Cu₃In₂Ni₃ [R3m, No. 160], at p = 3 GPa
functional: r²SCAN+rVV10
density of states within about 0.2 eV of the Fermi energy: 0.510 states/eV per atom

Ba₂O₆PbZr [I4/m, No. 87]
functional: PBEsol
average high-frequency dielectric constant: 5.288
n∞ (orientational average): 2.300
Δn (ne − no): 0.025

FePd [Pm-3m, No. 221], using the CoFe cell parameters
functional: PBEsol
average nearest-neighbor distance ⟨dNN⟩: 2.422 Å
⟨d⟩ from the Pd site to its 8 NNs: 2.422 Å

CoAg [P3m1], spins ferromagnetic
functional: PBEsol
formation enthalpy: 0.26 eV/atom

ordered Si₀.₅Ge₀.₅ [P3m1, No. 156], +1.6% (0001) biaxial strain
functional: optB88-vdW
average volume per atom: 22.7 Å³ per atom

CuFeO₈Se₂ [C2/m, No. 12]
functional: PBE+U
maximum atom-resolved spin moment: 3.780 μ_B

MnN [Fm-3m, No. 225]
functional: AM05
remark: not the ground state
density of states within about 0.2 eV of the Fermi energy: 0.604 states/eV per atom
average vF: 5.108 10⁵ m/s
spin polarisation in the vicinity of the Fermi level: -15.40 %
maximum atom-resolved spin moment: 2.520 μ_B
lab value: MnN (θ, tetragonally distorted rocksalt, I4/mmm): ordered moment = 3.3 μB (for Mn, 298 K, neutron powder diffraction)

BrCu₂H₃O₃ [R-3m, No. 166]
functional: PBEsol
density of states within about 0.4 eV of the Fermi energy: 0.429 states/eV per atom